Simulation summary

Mn substituting for Si at the coincidence interface of Si-terminated CoSi2(111) with Ru(0001), one solute atom per 0.86 nm², matched at 7:13 surface cells, rotated by 5.2°, Ru strained by 2% and 2%; PBEsol (remark: the same calculation in r2SCAN missed its lab check; an idealized interface, with no sites tried inside the Ru; the conductor would break within itself first); Rice-Wang change in the work of separation per solute atom (negative if embrittling) (solute on the CoSi2 fracture surface) -0.86 eV
Y segregated at the Σ9 (114)[1-10] symmetric tilt grain boundary in bcc Mo, one solute atom per 0.84 nm²; RPBE (remark: only its sign in r2SCAN was checked against measurements); Rice-Wang change in the work of separation per solute atom (negative if embrittling) (solute left where the cleavage finds it) -0.60 eV
Ga at the (10-12)[1-210] symmetric tilt grain boundary in hcp Ru, one solute atom per 0.69 nm²; PBEsol (remark: only its sign in r2SCAN was checked against measurements); Rice-Wang change in the work of separation per solute atom (negative if embrittling) (solute at its most stable site on either fracture surface) -1.24 eV
tungsten substituted on a Si site at the CSL interface between C54-type TiSi2(001) and bcc Ta(110), one solute atom per 1.18 nm², matched at 6:15 surface cells, rotated by 10.7°, Ta strained by 1.6% and 0.2%, with a the shortest axis and c the longest; r2SCAN (remark: this method missed its lab check; an idealized interface, with no sites tried inside the Ta; the conductor would break within itself first); Rice-Wang change in the work of separation per solute atom (negative if embrittling) (solute on the TiSi2 fracture surface) 0.23 eV; change in the work of separation per area (solute on the TiSi2 fracture surface) 0.03 J/m²
Mn at the coincidence boundary between Cu (111) and Mo (110), one solute atom per 1.11 nm², matched at 10:8 surface cells, rotated by 5.3°, Mo strained by 0.3% and -1.7%; PBEsol (remark: the same calculation in r2SCAN missed its lab check; an idealized interface, with no sites tried inside the Mo; the conductor would break within itself first); Rice-Wang change in the work of separation per solute atom (negative if embrittling) (solute on the Mo fracture surface) 0.61 eV
Ga atom at the Cu/Ta2N coincidence interface with Cu(111) parallel to Ta-terminated trigonal Ta2N(0001), one solute atom per 0.72 nm², matched at 13:9 surface cells, rotated by 13.9°, Ta2N strained by -1.2% and -1.2%; RPBE (remark: the same calculation in r2SCAN missed its lab check; an idealized interface, with no sites tried inside the Ta2N; the conductor would break within itself first); Rice-Wang change in the work of separation per solute atom (negative if embrittling) (solute on the Ta2N fracture surface) -0.13 eV
yttrium at the coincidence-lattice interface of copper (111) with the (0001) face of β-phase Si3N4, one solute atom per 0.50 nm², matched at 9:1 surface cells, rotated by 0°, Si3N4 strained by -0.3% and -0.3%; r2SCAN (remark: this method missed its lab check; an idealized interface, with no sites tried inside the Si3N4; may not be fully relaxed; the conductor would break within itself first; the fracture surfaces are metastable; includes a transfer of charge that parted faces wouldn't have); Rice-Wang change in the work of separation per solute atom (negative if embrittling) (solute on the Si3N4 fracture surface) -1.51 eV; change in the work of separation per area (solute on the Si3N4 fracture surface) -0.49 J/m²
C substituting for Si at the coincidence interface of tetragonal MoSi2(110) with TiN(001), one solute atom per 1.06 nm², matched at 6:12 surface cells, rotated by 1.7°, TiN strained by 2.7% and -3.8%; PBEsol (remark: the same calculation in r2SCAN missed its lab check; an idealized interface, with no sites tried inside the TiN); Rice-Wang change in the work of separation per solute atom (negative if embrittling) (solute on the MoSi2 fracture surface) 0.64 eV
W solute at a Σ27 [1-10](115) symmetric tilt GB in FCC Cu, one solute atom per 1.00 nm²; RPBE (remark: only its sign in r2SCAN was checked against measurements); Rice-Wang change in the work of separation per solute atom (negative if embrittling) (solute at its most stable site on either fracture surface) 0.05 eV
interfacial Ni in the Cu(111)/two-layer graphene coincidence supercell, one solute atom per 0.66 nm², matched at 12:13 surface cells, rotated by 16.1°, graphene strained by -1.5% and -1.5%; r2SCAN+rVV10 (remark: the same calculation in r2SCAN missed its lab check; an idealized interface, with no sites tried inside the graphene); Rice-Wang change in the work of separation per solute atom (negative if embrittling) (solute on the Cu fracture surface) 0.01 eV; change in the work of separation per area (solute on the Cu fracture surface) 0.00 J/m²
Zn at the fcc Rh Σ9 (114)[1-10] symmetric tilt GB, one solute atom per 1.23 nm²; RPBE (remark: only its sign in r2SCAN was checked against measurements; the fracture surfaces are metastable); Rice-Wang change in the work of separation per solute atom (negative if embrittling) (solute at its most stable site on either fracture surface) -0.51 eV
P substituting for Mo at the coincidence interface of tetragonal MoSi2(110) with Si-terminated 3C-SiC(111), one solute atom per 0.71 nm², matched at 4:9 surface cells, rotated by 0.1°, SiC strained by -2% and -2.3%; r2SCAN (remark: this method missed its lab check; an idealized interface, with no sites tried inside the SiC; includes a transfer of charge that parted faces wouldn't have); Rice-Wang change in the work of separation per solute atom (negative if embrittling) (solute on the SiC fracture surface) -3.02 eV; change in the work of separation per area (solute on the SiC fracture surface) -0.68 J/m²
W substituting for Ti at the coincidence interface of C54 TiSi2(001) with Ru(0001), one solute atom per 0.79 nm², matched at 1:3 surface cells, rotated by 29.9°, Ru strained by 2% and 1.4%, with a the shortest axis and c the longest; PBEsol (remark: the same calculation in r2SCAN missed its lab check; an idealized interface, with no sites tried inside the Ru; the conductor would break within itself first); Rice-Wang change in the work of separation per solute atom (negative if embrittling) (solute on the TiSi2 fracture surface) 0.06 eV
Ru substituting for Si at the coincidence interface of tetragonal WSi2(110) with Si-terminated 3C-SiC(111), one solute atom per 0.71 nm², matched at 4:9 surface cells, rotated by 0.2°, SiC strained by -1.7% and -2.5%; r2SCAN (remark: this method missed its lab check; an idealized interface, with no sites tried inside the SiC); Rice-Wang change in the work of separation per solute atom (negative if embrittling) (solute on the WSi2 fracture surface) -0.24 eV; change in the work of separation per area (solute on the WSi2 fracture surface) -0.05 J/m²
B20-structured CoSi(001) / TiN(111) (N-terminated) coincidence interface containing interstitial B, one solute atom per 1.15 nm², matched at 6:15 surface cells, rotated by 0°, TiN strained by 1.5% and -2.4%; RPBE (remark: the same calculation in r2SCAN missed its lab check; an idealized interface, with no sites tried inside the TiN; the host has moments that may be an artifact; the interface was relaxed in a higher electronic state); Rice-Wang change in the work of separation per solute atom (negative if embrittling) (solute on the TiN fracture surface) -0.86 eV
V segregant at the N-terminated Cu(111)/WC-type TaN(0001) coincidence interface, one solute atom per 0.66 nm², matched at 4:3 surface cells, rotated by 30°, TaN strained by -0.6% and -0.6%; PBEsol (remark: the same calculation in r2SCAN missed its lab check; an idealized interface, with no sites tried inside the TaN; the two sides sheared, so it depends on the coverage; the fracture surfaces are metastable); Rice-Wang change in the work of separation per solute atom (negative if embrittling) (solute on the Cu fracture surface) 2.88 eV
Si_Al at the RuAl(110)//Ti(0001) CSL interface, one solute atom per 1.26 nm², matched at 10:18 surface cells, rotated by 5.3°, Ti strained by -2.2% and -4.2%; RPBE (remark: the same calculation in r2SCAN missed its lab check; an idealized interface, with no sites tried inside the Ti; a lower structure may exist; a lower, rearranged form isn't counted; the conductor would break within itself first); Rice-Wang change in the work of separation per solute atom (negative if embrittling) (solute on the RuAl fracture surface) -0.09 eV
Cu at the fcc Ir Σ9 (114)[1-10] symmetric tilt GB, one solute atom per 1.25 nm²; r2SCAN (remark: only its sign was checked against measurements; the parted cell's thin grains changed as it relaxed); Rice-Wang change in the work of separation per solute atom (negative if embrittling) (solute at its most stable site on either fracture surface) -0.43 eV; change in the work of separation per area (solute at its most stable site on either fracture surface) -0.05 J/m²
interfacial Al in the Mo(110)/two-layer graphene coincidence supercell, one solute atom per 1.12 nm², matched at 16:22 surface cells, rotated by 6.2°, graphene strained by -0.1% and -2.6%; RPBE+D4 (remark: the same calculation in r2SCAN missed its lab check; an idealized interface, with no sites tried inside the graphene; its dispersion energy is unsure; its electronic state is unsure); Rice-Wang change in the work of separation per solute atom (negative if embrittling) (solute on the Mo fracture surface) -0.27 eV
Ru on the Si site at the Σ11 (113)[1-10] symmetric tilt grain boundary in fluorite NiSi2, one solute atom per 0.72 nm²; PBEsol (remark: not checked against measurements; the cut leaves faces that lie above the crystal's plain ones); Rice-Wang change in the work of separation per solute atom (negative if embrittling) (solute at its most stable site on either fracture surface) 0.79 eV
Mo at the Rh(111)/TiN(111) coincidence interface with N-terminated TiN, one solute atom per 1.00 nm², matched at 16:13 surface cells, rotated by 13.9°, TiN strained by -0.4% and -0.4%; RPBE (remark: the same calculation in r2SCAN missed its lab check; an idealized interface, with no sites tried inside the TiN); Rice-Wang change in the work of separation per solute atom (negative if embrittling) (solute on the TiN fracture surface) 0.78 eV
Ni at the Σ5 (210)[001] symmetric tilt grain boundary in fcc Al, one solute atom per 0.89 nm²; r2SCAN (remark: only its sign was checked against measurements; may depend on the cell's size); Rice-Wang change in the work of separation per solute atom (negative if embrittling) (solute at its most stable site on either fracture surface) 0.91 eV; change in the work of separation per area (solute at its most stable site on either fracture surface) 0.16 J/m²
Si substituting for Sc at the coincidence interface of Al3Sc(111) with Si-terminated 3C-SiC(111), one solute atom per 1.16 nm², matched at 4:13 surface cells, rotated by 13.9°, SiC strained by 4.1% and 4.1%; PBEsol (remark: the same calculation in r2SCAN missed its lab check; an idealized interface, with no sites tried inside the SiC; the conductor would break within itself first; includes a transfer of charge that parted faces wouldn't have); Rice-Wang change in the work of separation per solute atom (negative if embrittling) (solute on the SiC fracture surface) -0.08 eV
substitutional In on the Al sublattice at the (211) twin boundary in θ-CuAl2, one solute atom per 0.74 nm²; PBEsol (remark: not checked against measurements); Rice-Wang change in the work of separation per solute atom (negative if embrittling) (solute at its most stable site on either fracture surface) -0.57 eV